Simulation summary

compound & system & functional & remark & result \\
\hline
clean TiN(100) surface & Zr atom (in C9H17N2Zr; bonded to 2 N and 5 C, and to N of the surface) of the adsorbed product of the step ZrCp(NMe2)3 → Zr(C5H5)(NMe2)2* + NMe2*, adsorbed at a surface density of 0.86 × 10¹⁴ per cm² & RPBE ΔSCF on r2SCAN+rVV10 geometries & its lab check passed, but had no case like this; the program warned about the relaxation's electronic state; its calibration, in a metal, may not carry over; the product may have lower forms; less sure for a transition metal in a compound & binding energy of the Zr 3d5/2 photoemission line (zero at the Fermi level, calibrated using one measured line) 179.94 eV \\
hydroxylated monoclinic ZrO2(-111), with 4.5 bridging OH per nm² & surface Zr atom (bonded to 6 O; 1.3 Å below the adsorbate-free surface's top heavy atom) beside the adsorbed product of the step O-H* + GaMe3 → O-GaMe2* + CH4, coverage 0.75 per nm² & PBEsol ΔSCF on r2SCAN+rVV10 geometries & its lab check passed, but had no case like this; its calibration, in a metal, may not carry over; the product may have lower forms; less sure for a transition metal in a compound & binding energy Eb of the zirconium 3d5/2 level with respect to the vacuum level of the surface without adsorbates (calibrated to one measured line) 186.14 eV \\
silicon (100) surface in the 2×1 reconstruction with one fluorine atom bonded to each dimer atom & Zr atom (bonded to 4 Cl, and to 2 F of the surface) of intact adsorbed ZrCl4, adsorbed at a surface density of 0.85 × 10¹⁴ per cm² & HSE06 ΔSCF on r2SCAN+rVV10 geometries & its lab check passed, but had no case like this; its calibration, in a metal, may not carry over; at best metastable, as a reacted form is lower; less sure, as electrons probably drifted into a level that the hole pulls down; less sure for a transition metal in a compound & binding energy Eb of the zirconium 3d5/2 level with respect to the vacuum level of the surface without adsorbates (calibrated to one measured line) 188.42 eV \\
hydroxylated hexagonal La2O3(0001), with 10.0 OH per nm² & Zr atom (in Cl3Zr; bonded to 3 Cl, and to 3 O of the surface) of the adsorbed product of the step O-H* + ZrCl4 → O-ZrCl3* + HCl, coverage 0.83 per nm² & r2SCAN ΔSCF on r2SCAN+rVV10 geometries & its lab check passed, but had no case like this; one of several forms of this termination; the surface is metastable, as it has a lower form; its calibration, in a metal, may not carry over; the product may have lower forms; a little less sure, as it converged slowly; less sure for a transition metal in a compound & binding energy Eb of the zirconium 3d5/2 level with respect to the vacuum level of the surface without adsorbates (calibrated to one measured line) 185.50 eV \\